We ran r2SCAN on ZnSnSb2 in I-42d (-3% uniaxial strain along [110]) and found that its volume is 31.0 Å³/atom.

We ran r2SCAN on CdSn4Se5 in I4/m and found that its K_0 is 48 GPa.

When ordered ZnIn1.5Al0.5O4 in R-3m, #166 is calculated with HLE17, the calculated band-gap energy is 2.69 eV.

We ran TASK on BaPdO3 in P63/mmc and found that its conduction-band effective mass is 1.31 m0.

When GeLi2PbS4 in I-42m, #121 (+2.4% [001] uniaxial strain, lateral dimensions fixed) is calculated with GLLB-SC, the calculated band-gap energy is 3.86 eV. When unstrained GeLi2PbS4 (tetragonal, I-42m) is measured, the band gap is 2.41 eV.

When MgCd3HgO5 in P1 is calculated with LDA (remark: doubtful: the cell and its end members may not have kept one structure), the formation energy referenced to the I-4 phases of MgCd4O5 and MgHg4O5 is -1.640 meV atom⁻¹.

We ran HSE06 on AsZr2 in P4/nmm, #129 and found that its volume is 19.6 Å³/atom.

We ran HSE06 on OTe5Zn6 in P31m, #157 and found that its calculated band-gap energy is 0.90 eV.